{"formula": "CoNi2Al4 intermetallic", "sg": "R-3m", "case": "(0001) slab, 19.4 Å film", "xc": "rev-vdW-DF2", "D(E) averaged from about 0.2 eV below to about 0.2 eV above E_F [states/eV per atom]": 0.229}
{"formula": "ErV2Ga4 intermetallic", "sg": "I4/mmm", "xc": "vdW-DF2", "D(E) averaged from about 0.2 eV below to about 0.2 eV above E_F [states/eV per atom]": 1.211, "spin polarisation of the electronic states near the Fermi level [%]": -50.85, "highest spin moment of any atom [μB]": 2.582}
{"formula": "AgIn5 intermetallic", "case": "slab model of the (010) surface, about 13 Å thick, with Ga for the outermost In", "xc": "MS0", "remark": "doubtful", "D(E) averaged from about 0.2 eV below to about 0.2 eV above E_F [states/eV per atom]": 0.416}
{"formula": "Mg4Cu2Zn intermetallic", "sg": "R-3m", "case": "(0001) slab, 7.0 Å film", "xc": "r2SCAN+D3(BJ)-ATM", "remark": "doubtful", "D(E) averaged from about 0.2 eV below to about 0.2 eV above E_F [states/eV per atom]": 0.355}
{"formula": "Sc3PdGa2 intermetallic", "sg": "P4/mmm", "xc": "HISS", "D(E) averaged from about 0.2 eV below to about 0.2 eV above E_F [states/eV per atom]": 0.300}
{"formula": "Hf3S2SeTe3", "sg": "R3", "case": "two-dimensional crystal, 1 layer", "xc": "rVV10", "D(E) averaged from about 0.2 eV below to about 0.2 eV above E_F [states/eV per atom]": 0.233}
{"formula": "Nb3Se2", "sg": "I4/mmm", "case": "sheet, 1 layer", "xc": "TM", "D(E) averaged from about 0.2 eV below to about 0.2 eV above E_F [states/eV per atom]": 0.378}
{"formula": "ScHfN2", "sg": "P4/mmm", "case": "(110) surface, 11.2 Å film", "xc": "DFT (r2SCAN)", "D(E) averaged from about 0.2 eV below to about 0.2 eV above E_F [states/eV per atom]": 0.266}
{"formula": "TaMo5", "sg": "P-3m1", "case": "(10-10) surface, 15.5 Å film", "xc": "r2SCAN+D3(BJ)-ATM+SOC", "remark": "doubtful", "D(E) averaged from about 0.2 eV below to about 0.2 eV above E_F [states/eV per atom]": 0.641}
{"formula": "TiGa2 intermetallic", "case": "slab model of the (001) surface, about 12 Å thick, with Al for the outermost Ga", "xc": "hybrid DFT (HSE06)", "D(E) averaged from about 0.2 eV below to about 0.2 eV above E_F [states/eV per atom]": 0.291}
{"formula": "Ti4C3O", "sg": "R-3m", "case": "(11-20) surface, 6.1 Å film", "xc": "DFT (r2SCAN)", "D(E) averaged from about 0.2 eV below to about 0.2 eV above E_F [states/eV per atom]": 0.549}
{"formula": "tetragonal yttrium disilicide (110)", "case": "11.1 Å film", "xc": "DFT (PBEsol)", "D(E) averaged from about 0.2 eV below to about 0.2 eV above E_F [states/eV per atom]": 0.479}
{"formula": "FeCoNi2 intermetallic", "sg": "P-3m1", "xc": "hybrid DFT (HSE06)", "D(E) averaged from about 0.2 eV below to about 0.2 eV above E_F [states/eV per atom]": 0.485, "spin polarisation of the electronic states near the Fermi level [%]": -57.57}
{"formula": "CaLa2Ir intermetallic", "sg": "R-3m", "case": "(11-20) slab, 6.2 Å film", "xc": "DFT (r2SCAN)", "D(E) averaged from about 0.2 eV below to about 0.2 eV above E_F [states/eV per atom]": 1.109}
{"formula": "Pd4NiIn5 intermetallic", "sg": "P4/mmm", "case": "(110) slab, 6.8 Å film", "xc": "DFT (LDA)", "D(E) averaged from about 0.2 eV below to about 0.2 eV above E_F [states/eV per atom]": 0.539}
{"formula": "Sr2PdAuIn4 intermetallic", "sg": "Amm2", "case": "(010) slab, 9.1 Å film", "xc": "hybrid DFT (HSE06)", "remark": "doubtful", "D(E) averaged from about 0.2 eV below to about 0.2 eV above E_F [states/eV per atom]": 0.481}
{"formula": "TiIn3 intermetallic", "sg": "I4/mmm", "case": "(100) slab, 8.3 Å film", "xc": "DFT (PBEsol)", "D(E) averaged from about 0.2 eV below to about 0.2 eV above E_F [states/eV per atom]": 1.036}
{"formula": "Mg3RhCu2In3", "sg": "P-62m", "case": "(10-10) surface, 6.6 Å film", "xc": "BLYP", "D(E) averaged from about 0.2 eV below to about 0.2 eV above E_F [states/eV per atom]": 0.424}
{"formula": "Pd4Te (palladium telluride)", "sg": "P-421c", "case": "(110) slab, 15.2 Å film", "xc": "r2SCAN+SOC", "D(E) averaged from about 0.2 eV below to about 0.2 eV above E_F [states/eV per atom]": 0.731}
{"formula": "TlSe-type GaInSe2 (100)", "case": "12.1 Å film", "xc": "hybrid DFT (HSE06)", "D(E) averaged from about 0.2 eV below to about 0.2 eV above E_F [states/eV per atom]": 0.140}
{"formula": "MgPt5Pd2 intermetallic", "sg": "I4/mmm", "xc": "BEEF-vdW", "D(E) averaged from about 0.2 eV below to about 0.2 eV above E_F [states/eV per atom]": 1.028}
{"formula": "TiIrAu intermetallic", "sg": "C2/m", "case": "(100) slab, 8.7 Å film", "xc": "r2SCAN+SOC", "D(E) averaged from about 0.2 eV below to about 0.2 eV above E_F [states/eV per atom]": 0.871}
{"formula": "WMo2Co2 intermetallic", "sg": "I4mm", "xc": "DFT (r2SCAN)", "D(E) averaged from about 0.2 eV below to about 0.2 eV above E_F [states/eV per atom]": 0.483, "spin polarisation of the electronic states near the Fermi level [%]": -45.70, "highest spin moment of any atom [μB]": 1.211}
{"formula": "Ca5Zn4Ge (calcium zinc germanide)", "sg": "P4/mmm", "case": "(110) slab, 7.6 Å film", "xc": "r2SCAN+SOC", "D(E) averaged from about 0.2 eV below to about 0.2 eV above E_F [states/eV per atom]": 0.687}